formula  symmetry  case  theory  remark  result
bismuth sulfide (Bi2S3)  R-3c  [0001] axis strained uniaxially by -0.8%  rSCAN  -  total energy per atom referenced to zero strain 0.165 meV atom⁻¹; tension-positive uniaxial stress -0.237 GPa
zirconium tin oxide ZrSnO4  P21/c  -  r2SCAN  doubtful: two programs disagree under PBEsol  average of the 6 shortest interatomic distances from the Zr site 2.106 angstrom
CoSn-type InNi  -  -  PBEsol  -  out-of-plane (c-axis) ρλ product 6.034 10⁻¹⁶ Ω m²
I8Br3Cl  P1  -  optB86b-vdW  doubtful  hole eff. mass (directional harmonic avg.) 0.767 m0
zirconium titanium nitride ZrTiN2  Pmmn  -  PET-OMAD-S (machine-learned potential)  -  volume 10.6 Å3/atom
Ca2HfTaN4  P2/m  -  MACE-MPA-0 (machine-learned potential)  -  arithmetic mean of the Voigt and Reuss shear moduli 122.9 GPa; Hill Young's modulus E_H 297.6 GPa; ν_VRH 0.211; aggregate compressional wave velocity V_P 6.426 km/s; v_t (polycrystal) 3.889 km/s; Debye temperature (elastic) 549.0 K
zirconium manganese sulfide ZrMn2S6  P-3m1  -  rVV10  -  arithmetic mean of the Voigt and Reuss shear moduli 25.97 GPa; Hill Young's modulus E_H 63.88 GPa; C11 133.5 GPa; C12 29.05 GPa; C13 13.96 GPa; C33 38.97 GPa
chalcopyrite ZnSnAs2  I-42d  -2.4% uniaxial strain along [001]  PBEsol  -  total energy per atom referenced to zero strain 2.511 meV atom⁻¹; tension-positive uniaxial stress -1.336 GPa
VRhCoZn  I-4m2  at 20 GPa  PBEsol  -  volume 11.4 Å3/atom
intermetallic SrLa2YRu  P4/mmm  -  PBEsol  -  C33 75.33 GPa; C44 16.31 GPa; Drude ħω_p (rms average over x, y and z) 3.047 eV; ab-plane unscreened plasma frequency 3.202 eV; free-carrier plasma energy in the c direction 2.711 eV; (ρλ)_avg over directions 19.12 10⁻¹⁶ Ω m²
GaIn3P2As2  Amm2  +3.38% [100]/[010] shear strain  RS-DDH  -  computed lowest direct band-gap energy E_dir 0.562 eV
intermetallic SrAg4  I4/mmm  -  PBEsol  -  out-of-plane (c-axis) ρλ product 15.15 10⁻¹⁶ Ω m²
Li2AuCu3  P4/mmm  -  r2SCAN  without LO-TO splitting  highest optical phonon frequency at Γ 441 cm⁻¹
magnesium manganese mercury telluride Mg2MnHgTe4  P3m1  -  PBEsol  not the ground state  volume 32.9 Å3/atom
lithium iron fluoride LiFeF6  P312  -  GAM  -  E_f -1.97 eV per atom
SrScAg2  P4/mmm  -  HSE06  doubtful: it includes the strain energy of another functional's geometry  E_f -0.19 eV per atom
sodium zinc tin chloride Na2ZnSnCl6  R3  -  r2SCAN  -  E_f -1.54 eV per atom
MgK2H3F  Immm  at p = 1.5 GPa  PBEsol  without LO-TO splitting  highest optical phonon frequency at Γ 1316 cm⁻¹
intermetallic Pt9Al2Ga  P-3m1  -  HISS  -  volume 14.5 Å3/atom
zinc zirconium nitride ZnZr3N4  I4/mmm  with the lattice vectors of MgZr3N4  PBEsol  -  average DOS within approximately ±0.2 eV of the Fermi level 0.236 states/eV per atom
AuLa2LiO2Se2  P-4m2  +2.4% (001) biaxial strain, out-of-plane dimension fixed  LDA  -  total energy per atom referenced to zero strain 12.61 meV atom⁻¹; mean biaxial stress (tension positive) 4.556 GPa
hafnium indium platinum nitride Hf4InPtN2  P-6m2  -  r2SCAN  -  E_f -1.24 eV per atom
BiSbOS2  P4/nmm  -  r2SCAN+D3(BJ)  -  hole eff. mass (directional harmonic avg.) 0.051 m0
manganese scandium oxide MnSc2O  R3m  -  r2SCAN+rVV10  -  E_f -1.59 eV per atom